First-principles data

gaseous CH2(SiH3)2, name: 1,3-disilapropane
functional: G0W0@ωB97X-D3(BJ)//ωB97X-D3(BJ)
binding energy of occupied level 7 (counted from the highest, with levels of like energy grouped): 17.6 eV
binding energy of occupied level 8 (counted from the highest, with levels of like energy grouped): 18.0 eV